DFT results

Calculations on a surface N atom (bonded to 2 H and Si, and to C of the adsorbate; donating an H bond to N; 0.1 Å above the adsorbate-free surface's top heavy atom) beside intact adsorbed CH2 on β-Si₃N₄(0001) (6.0 NH₂/nm², 6.0 NH/nm²) (θ = 0.67 nm⁻²) with HSE06 ΔSCF on r2SCAN+rVV10 geometries (remark: its lab check passed, but had no case like this; at best metastable, as a reacted form is lower) yield an E_B(N 1s) (adsorbate-free surface E_vac = 0, calibrated to one experimental line) of 404.09 eV and a XPS chemical shift of N 1s from the substrate component of 3.65 eV.

Calculations on an N atom (in a molecule with no bond to the surface; bonded to 2 C and Si; accepting an H bond from O) of intact adsorbed trimethyl(pyrrolidino)silane on hydroxylated α-cristobalite SiO₂(101) (single silanols, 4.9 OH/nm²) (θ = 0.61 nm⁻²) with PBEsol ΔSCF on r2SCAN+rVV10 geometries (remark: its lab check passed, but had no case like this) yield an E_B(N 1s) (adsorbate-free surface E_vac = 0, calibrated to one experimental line) of 404.25 eV.